Computed values

[GGA-PBE] ZnTiO3 (zinc titanium oxide) [C2/m] (remark: doubtful): CBM effective mass = 2.71 mₑ
[vdW-DF-cx] Na2H3CO4F [P21/m], (010)-plane biaxial strain: -1%: CBM effective mass = 0.60 mₑ